Q: What does PBEsol give for the band of the bend of NH bonded to two Si (the 2nd highest in wavenumber of 3 such; 2 modes per cell) at the reacting site after the step N-H* + Si(nPr)Cl3 → N-Si(nPr)Cl2* + HCl on β-Si3N4(0001) with 6.0 NH2/nm² and 6.0 NH/nm² (simulation cell of 1.5 nm²) (remark: not checked against measurements; the product may have lower forms)?
A: The IR intensity per cell with the field normal to the surface is 8.1 km/mol.

Q: What does r²SCAN+rVV10 give for the band of the O-H stretch of weakly hydrogen-bonded OH bonded to Hf and Si (one mode per cell) at the reacting site after the step O-H* + O-Hf(OH)3* → (O)2Hf(OH)2* + H2O (earlier: HfCl4 binds at O-H and loses Cl as HCl, then H2O replaces the grafted group's Cl with OH, releasing HCl (three times)) on amorphous SiO2 with 4.1 OH per nm² (1.5 nm² cell) (remark: not checked against measurements; one small patch, and a learned potential made the glass; the product may have lower forms)?
A: The IR intensity per cell with the field normal to the surface is 6.2 km/mol.

Task: estimate the PBEsol result for the band of the rock of CH3 bonded to Ge (mixed with the scissor of GeH2 bonded to C and Si; the lower in wavenumber of 2 such; one mode per cell) at the reacting site after the step GeH3CH3(g) → GeH2CH3* + H* (at the two atoms of one dimer (bare Si and bare Si)) on clean Si(001)-2×1 (2.4 nm² cell) (remark: not checked against measurements; the product may have lower forms).
Answer: IR intensity per cell with the field normal to the surface 56 km/mol

Task: estimate the r²SCAN+rVV10 result for the band of the bend of OH bonded to two Hf (the 3rd highest in wavenumber of 3 such; one mode per cell) at the reacting site before the step O-H* + O-HfCl3* → (O)2HfCl2* + HCl (earlier: HfCl4 binds at O-H and loses Cl as HCl) on hydroxylated monoclinic HfO2(-111), with 2.3 terminal OH and 2.3 bridging OH per nm² (1.3 nm² cell) (remark: not checked against measurements).
Answer: IR intensity per cell with the field normal to the surface 73 km/mol

Task: estimate the PBEsol result for the band of the twist of CH2 bonded to C and N (mixed with the rock of CH3 bonded to C; the lower in wavenumber of 2 such; one mode per cell) at the reacting site before the step O-H* + O-SiH2(NEt2)* → (O)2SiH2* + HNEt2 (earlier: SiH2(NEt2)2 binds at O-H and loses NEt2 as HNEt2) on a-InGaZnO4 with 6.9 surface OH sites per nm² (simulation cell of 1.2 nm²) (remark: not checked against measurements; one small patch, and a learned potential made the glass).
Answer: IR intensity per cell with the field normal to the surface 3.5 km/mol

Task: estimate the r²SCAN+rVV10 result for the band of the antisymmetric deformation of CH3 bonded to N (the lower in wavenumber of 2 such; 2 modes per cell) at the reacting site before the step NMe2* → MeN=CH2* + H* (earlier: NMe2 is adsorbed alone) on adsorbate-free Ru(0001) (simulation cell of 1.0 nm²) (remark: not checked against measurements).
Answer: IR intensity per cell with the field normal to the surface 0.0 km/mol

Q: What does rev-vdW-DF2 give for the band of the symmetric C-H stretch of CH2 bonded to C and S (one mode per cell) at the reacting site after the step EtSH → SEt* + H* (EtSH dissociates at a bond to H) on adsorbate-free Co(0001) (simulation cell of 0.8 nm²) (remark: not checked against measurements; the product may have lower forms)?
A: The IR intensity per cell with the field normal to the surface is 1.6 km/mol.

Q: What does HSE06-D3(BJ) give for the band of the C-H stretch of CH3 bonded to N (the 3rd highest in wavenumber of 3 such; 2 modes per cell) at the reacting site after the step SiMe3(NMe2) → SiMe3* + NMe2* on bare (100) surface of MgO (simulation cell of 1.4 nm²) (remark: not checked against measurements; the product may have lower forms)?
A: The IR intensity per cell with the field normal to the surface is 50 km/mol.

Q: What does r²SCAN+rVV10 give for the band of the Mo-O stretch of O bonded to two Al and Mo (mixed with the skeletal bend at Al bonded to six O; one mode per cell) at the reacting site after the step MoF6 → MoF5* + F* on Al2O3(0001) (α phase, bare surface) (simulation cell of 1.4 nm²) (remark: not checked against measurements; the product may have lower forms)?
A: The IR intensity per cell with the field normal to the surface is 31 km/mol.

Task: estimate the r²SCAN+rVV10 result for the band of the antisymmetric Si-C stretch of CH3 bonded to Si (mixed with the rock of CH3 bonded to Si; one mode per cell) at the reacting site after the step SiMe3(NMe2) → SiMe3* + NMe2* on adsorbate-free Ag(111) (simulation cell of 1.2 nm²) (remark: not checked against measurements; the product may have lower forms).
Answer: IR intensity per cell with the field normal to the surface 0.0 km/mol

Task: estimate the r²SCAN+rVV10 result for the band of the bend of OH bonded to three La (the higher in wavenumber of 2 such; 6 modes per cell) at the reacting site after the step O-H* + MoO2Cl2 → O-MoO2Cl* + HCl on hydroxylated hexagonal La2O3(0001) surface with 10.0 OH/nm² (simulation cell of 1.2 nm²) (remark: not checked against measurements; one of several forms of this termination; the product may have lower forms).
Answer: IR intensity per cell with the field normal to the surface 7.4 km/mol

Q: What does rev-vdW-DF2 give for the band of the antisymmetric deformation of CH3 bonded to Mo and Si (mixed with the umbrella of CH3 bonded to N; the higher in wavenumber of 2 such; 2 modes per cell) at the reacting site after the step SiMe3(NMe2) → SiMe3* + NMe2* on adsorbate-free Mo(110) (simulation cell of 1.1 nm²) (remark: not checked against measurements; the product may have lower forms)?
A: The IR intensity per cell with the field normal to the surface is 0.1 km/mol.

Task: estimate the PBEsol result for the band of the rock of NH2 bonded to Al and Mo (one mode per cell) at the reacting site after the step N-H* + MoO2Cl2 → N-MoO2Cl* + HCl on AlN(10-10) slab with a single H adsorbed on every top-layer N and a single NH2 on every top-layer Al (simulation cell of 0.9 nm²) (remark: not checked against measurements; the product may have lower forms; less sure, as it couples to atoms that were held).
Answer: IR intensity per cell with the field normal to the surface 1.1 km/mol

Q: What does r²SCAN+rVV10 give for the band of the rock of CH3 bonded to N (mixed with the N-C stretch of CH2 bonded to C and N; the higher in wavenumber of 2 such; 2 modes per cell) at the reacting site after the step Ge-H* + Hf(NEtMe)4 → Ge-Hf(NEtMe)3* + HNEtMe on Ge(100)-(2×1), with one H on each dimer atom (1.3 nm² cell) (remark: not checked against measurements; the product may have lower forms)?
A: The IR intensity per cell with the field normal to the surface is 7.5 km/mol.